At the r2SCAN with semicore states level, an In atom (bonded to 6 O at 2.16 to 2.36 Å) in a-InGaZnO (In:Ga:Zn = 1:1:4) (non-defective cell, melt-quench realization 4) (remark: such values missed their lab check, which had only other elements; a learned potential made the glass) shows a quadrupole coupling C_Q of ¹¹⁵In of 204 MHz.
At the r2SCAN with semicore states level, an In atom (bonded to 5 O at 2.10 to 2.25 Å) in amorphous In-Ga-Zn oxide (In:Ga:Zn = 5:1:6) (defect-free, quenched sample 2) (remark: such values missed their lab check, which had only other elements; a learned potential made the glass; the sign means little, as η is near 1) shows a quadrupole coupling C_Q of ¹¹⁵In of -243 MHz.
According to LAK on r2SCAN geometries, an In atom (bonded to 6 O at 2.08 to 2.35 Å) in a-InGaZnO (In:Ga:Zn = 2:2:1) (non-defective cell, melt-quench realization 2) (remark: such values missed their lab check, which had only other elements; a learned potential made the glass; the sign means little, as η is near 1) has a quadrupole coupling C_Q of ¹¹⁵In of -185 MHz.
According to r2SCAN with semicore states, an In atom (bonded to 5 O at 2.05 to 2.23 Å) in low-density a-InGaZnO4 (ρ = 5.24 g/cm³) (non-defective cell, melt-quench realization 2) (remark: such values missed their lab check, which had only other elements; a learned potential made the glass) has a quadrupole coupling C_Q of ¹¹⁵In of 256 MHz.